Calculated properties

Task: estimate the harmonic transition-state theory on RPBE//rev-vdW-DF2 result for the reaction CHCHCHCHC* + O* → CHCCHCHC* + OH* on Ni(111) (remark: a much lower path may exist).
Answer: log₁₀(k1/s⁻¹), forward step, per site with θ = 1 for each adsorbed reactant, T = 200 °C -0.5, log₁₀(k1/s⁻¹), forward step, per site with θ = 1 for each adsorbed reactant, T = 300 °C 2.0, log₁₀(k1/s⁻¹), forward step, per site with θ = 1 for each adsorbed reactant, T = 400 °C 3.7 and log10 of the backward rate constant in site⁻¹ s⁻¹ at 300 °C and unit coverages 0.2

Task: estimate the ωB97M-V//ωB97X-D3(BJ) result for the gas-phase dissociative ionization e⁻ + ZnCpCl → ZnCp⁺ + Cl + 2 e⁻ (remark: not checked against measurements).
Answer: thermochemical reaction threshold ΔE(0 K) 11.86 eV

Task: estimate the RPBE result for an adsorbed palladium cluster of 3 atoms on the clean Ti-terminated TiN(111) surface (lowest-energy isomer identified, without surface reaction) (remark: the same calculation in r2SCAN+rVV10 missed its lab check; the program warned about an electronic state; the slab's magnetism may be an artefact).
Answer: energy per atom to break the cluster up completely into isolated adatoms on the surface 0.07 eV and energy cost of splitting off one atom as an isolated adatom 0.13 eV

Task: estimate the HSE06 on r²SCAN geometries result for an O atom (bonded to 1 In, 1 Ga and 1 Zn at 1.88 to 2.01 Å) in InGaZnO4 (amorphous, low density, 5.24 g/cm³) (quenched, defect-free, sample ID 2) (remark: such values missed their lab check; a learned potential made the glass).
Answer: electric quadrupole coupling constant C_Q of the O-17 nucleus -4.73 MHz

Q: What does rev-vdW-DF2//r²SCAN+rVV10 give for CF2 adsorbed on α-cristobalite SiO2(101) with 4.9 F per nm² (coverage 0.61 per nm², reacted: CF3 (with F from the surface, on Si)) (remark: not checked against measurements; other products may be lower)?
A: The adsorption energy with surface reaction, referenced to the gas-phase molecule (exothermic negative) is -0.80 eV.

Q: What does r²SCAN with semicore states give for a Ga atom (bonded to 5 O at 1.82 to 2.13 Å) in amorphous Ga2O3 (defect-free, quenched sample 3) (remark: such values missed their lab check; a learned potential made the glass)?
A: The C_Q(⁷¹Ga) is -26.8 MHz.

Q: What does ωB97M(2)//PBE0-D3(BJ) give for the gas-phase reaction SiH2Br2 → SiBr2 + H2 (remark: the same calculation in ωB97M-V missed its lab check)?
A: The HTS − H_reactants at 298 K, single step is 299.9 kJ/mol.

Q: What does r2SCAN meta-GGA give for the (Ga_In + V_In) complex in bixbyite indium oxide (-3 charge state, at the In site coordinated by 6 O (2.18 Å) and the one coordinated by 6 O (2.13–2.23 Å))?
A: The Bader effective charge of an individual O atom at a distance of 1.2 Å from the defect center is -1.27 e, the O Bader charge averaged over 2 atoms located 2.5 Å from the center of the defect is -1.30 e, the Bader effective charge of an individual In atom at a distance of 2.6 Å from the defect center is 1.94 e, the Bader effective charge of an individual O atom at a distance of 2.9 Å from the defect center is -1.26 e, the Bader effective charge of an individual In atom at a distance of 3.0 Å from the defect center is 1.94 e and the O Bader charge averaged over 2 atoms located 3.1 Å from the center of the defect is -1.28 e.